Simulation summary

Formula; Case; Method; Remark; Result
the reaction CHCHCHCHCH* → CHCHCCHCH* + H* on Si-terminated PtSi(011) (axes b < a < c); -; harmonic transition-state theory on RPBE//rev-vdW-DF2; -; "200 °C forward rate constant, log10(k/s⁻¹) 3.7; 300 °C forward rate constant, log10(k/s⁻¹) 5.2; 400 °C forward rate constant, log10(k/s⁻¹) 6.3; base-10 logarithm of the per-site reverse rate constant in s⁻¹ at 300 °C and unit coverages 4.3"
the reaction CO* → C* + O* on Mo(110) precovered with 7.1 CO per nm²; 1.12 nm² cell; rev-vdW-DF2; "not checked against measurements; the layer rearranges into a higher form than its reference, and a lower one may exist"; ΔE of reaction with adsorbates at infinite separation -1.65 eV
atomic H adsorbed on bare Ru(0001); coverage 0.99 per nm²; r²SCAN+rVV10; -; "deformation energy of the surface 0.02 eV; E_int between the deformed adsorbate and surface -3.07 eV; change in nonlocal dispersion energy on adsorption -0.04 eV; change in zero-point vibrational energy on adsorption 0.17 eV; maximum harmonic frequency of the adsorbate 1111 cm-1"
the gas-phase reaction Rh(allyl)(CO)2 → Rh(allyl)(CO) + CO; -; r²SCAN-D4//PBE0-D3(BJ); not checked against measurements; bond dissociation enthalpy at 298 K 212.9 kJ mol⁻¹
Si–Ar pair (neutral atoms, isolated); lowest-lying state found, central collision (b = 0), energy in the centre-of-mass frame; scalar-relativistic Hartree-Fock; not checked against measurements; "apsis of the collision at 1000 eV 0.4282 Å; apsis of the collision at 3000 eV 0.2623 Å"
adsorbed Si₂H₆ on hydroxylated alpha-Al₂O₃(0001), 15.3 bridging OH/nm²; molecularly adsorbed at 0.73 per nm²; r²SCAN+rVV10; -; adsorption-induced change in vacuum level, ΔE_vac 0.10 eV
transition state of the gas-phase reaction CoCp(CO)2 + Si(NH2)4 → Co(NHSi(NH2)3)(CO)2 + CpH; "triplet path; second reactant: a molecular model of an amino group; surface modeled: silicon nitride"; ωB97X-D3(BJ); another of the model's groups binds in the highest saddle, which may lie too low; "magnitude of the imaginary vibrational frequency 995 cm-1; Co–N distance for the extra bond between the two reactants 2.35 Å; order of the additional cobalt-nitrogen bond between the two reacting species from Mayer analysis 0.24; sum of Hirshfeld atomic charges Σq over the fragment from reactant 1 -0.01 e; spin density summed over the first reactant's atoms 1.87"
dissociation of SiIN(C(CH₃)(NCH₃))(CH₃)* into Me-amd* and SiI* on the Si-terminated IrSi(011) surface (axes b < a < c); Me-amd: N,N'-dimethylacetamidinate; r²SCAN+rVV10//rev-vdW-DF2; the same calculation in rev-vdW-DF2 missed its lab check; intrinsic activation energy of the surface step, from the adsorbed reactant 0.94 eV
gas-phase reaction Fe(CO)3 → Fe(CO)2 + CO; -; PBE0-D3(BJ); -; "r(Fe-C), leaving ligand, reactant geometry 1.838 Å; total bond order to the leaving ligand (Wiberg-Mayer analysis) 0.80; k_rel (relaxed force constant) of the bond undergoing dissociation 224 N/m; Σq_Bader over the atoms of the leaving ligand, reactant state -0.24 e; electronic dissociation energy with fragments kept at their geometries in the reactant 172 kJ mol⁻¹"
gaseous BClBr; name: bromochloroboron; ωB97M-V//ωB97X-D3(BJ); -; "B 2s character of the excess-electron orbital in the relaxed anion 42 %; B 2p character of the excess-electron orbital in the relaxed anion 27 %; Br 4p character of the excess-electron orbital in the relaxed anion 14 %; Cl 3p character of the excess-electron orbital in the relaxed anion 10 %; proportion of the additional electron's orbital in the relaxed negative ion not described by the free atoms' occupied shells 7 %; √⟨r²⟩ of the excess-electron orbital at the anion's equilibrium structure 1.9 Å"
gaseous Ni(OH)2; name: dihydroxonickel; B2GP-PLYP-D3(BJ)//ωB97X-D3(BJ); "not checked against measurements; an electronic state is unsure"; ionization energy without geometry relaxation 10.90 eV
Co–Lu pair (neutral atoms, isolated); lowest-lying state found, measured from the free-atom dissociation limit; scalar-relativistic ωB97M-V; not checked against measurements; "interatomic potential energy U(r) at r = 0.3 Å 10472.9 eV; interatomic potential energy U(r) at r = 0.35 Å 6932.5 eV; interatomic potential energy U(r) at r = 0.4 Å 4668.4 eV; interatomic potential energy U(r) at r = 0.45 Å 3230.0 eV; interatomic potential energy U(r) at r = 0.5 Å 2299.1 eV; interatomic potential energy U(r) at r = 0.6 Å 1229.8 eV"
H-Si(111) surface with each top Si atom singly terminated; etch step (*Si)3Si• + CCl4(g) → (*Si)3SiCl + CCl3(g) (the dangling bond taking Cl from CCl4), simulation box with 1.15 nm² in-plane area; rev-vdW-DF2//r²SCAN+rVV10; "r2SCAN+rVV10 missed its lab check on barriers; no saddle was found; semilocal DFT tends to lower or remove radicals' barriers; the barrier from the intact adsorbed state is unknown"; ΔE_overall (maximum of later-state minus earlier-state energy, incl. desorption) 0.27 eV
BCl3 adsorbed on fluorinated monoclinic HfO2(001), with 7.6 bridging F per nm²; coverage 0.95 per nm², intact; HSE06-D3//r²SCAN+rVV10; "not checked against measurements; partly dissociated, with a bond stretched by over 18%; one of several forms of this termination; the surface is metastable, as it has a lower form"; electronic adsorption energy ΔE_ads, exothermic negative -1.55 eV
a free-standing (100) film of 6 cation layers cut from monoclinic (P21/c) ZrO2; with 4 H2O taken up on each face per 28 Å² cell; one-shot HSE06 on r²SCAN+rVV10 orbitals and geometries; the same calculation in r2SCAN+rVV10 missed its lab check; "γ_surf (mean of both faces, relative to the crystal and free H2O at 0 K) -0.59 J/m2; ΔE_ads per H₂O vs. the bare slab (exothermic if negative) -0.960 eV"
Ti(CH₃)Cl₃(ads) + AlI₂(ads) → Ti(CH₃)Cl₂(ads) + AlClI₂(ads) on Al-terminated γ-TiAl(110); -; RPBE//rev-vdW-DF2; may include the slab's own magnetism; ETS − EIS, with the reactants adsorbed separately as the initial state 0.54 eV